hexagonal Ca6PdBi2 intermetallic (P-62m), (10-10) face, film thickness 21.7 Å by optB88-vdW -> work function Φ 3.1 eV
monoclinic CoCu2Al4 intermetallic (C2/m), (110) face, film thickness 7.9 Å by rev-vdW-DF2 -> work function Φ 4.4 eV
orthorhombic CaAg2GeF8 (Cmmm), neutral Ge self-interstitial, periodic cell with 24 atoms by GW (G0W0 from r2SCAN) (remark: doubtful) -> theoretical largest E_g near the Fermi energy 2.472 eV
rhombohedral lanthanum copper silicide La2CuSi (R3m) by PET-OMAD-S (machine-learned potential) (remark: doubtful: it relaxed to a cell whose proportions differ from the given one's by over 8%) -> isotropic shear modulus μ (Hill approximation) 28.82 GPa, Young's modulus E in the Hill approximation 74.73 GPa, C11 123.7 GPa, C12 50.09 GPa, C13 39.89 GPa, C33 70.01 GPa
monoclinic In3Al5P6Sb2 (Cm), neutral vacant P site (site 1 of 6), relative to the pure elements, supercell of 48 atoms by r2SCAN meta-GGA -> formation energy E_f 4.5 eV
Ti2WMoTe8 (P-6m2), Nb substituting for W, 1 in 4 by rVV10 -> electronic DOS in a window of about ±0.4 eV centered on the Fermi energy 0.514 states/eV per atom
FeAl6Si2 (P-62m), Ge substituting for Si, 1 in 6 by DFT (PBEsol) -> electronic DOS in a window of about ±0.4 eV centered on the Fermi energy 0.365 states/eV per atom
ZrPdAs (P31m), Hf substituting for Zr, 1 in 9 by r2SCAN meta-GGA -> substitution energy E_sub 0.4 eV